crystal, symmetry, system, theory, result
Mo2ReS8W, #25, uniaxial strain ∥ [001]: -1.5%, PBE+D3(BJ), atomic volume 17 Å³ per atom
CGe2Si, #160, under 6 GPa pressure, PBE, atomic volume 15 Å³ per atom
CdPbTe2, #166, +1% (11-20) biaxial strain, PET-OMAD-S (machine-learned potential), atomic volume 30 Å³ per atom
Al2COZr4, #149, -, MACE-MPA-0 (machine-learned potential), bulk modulus B 122 GPa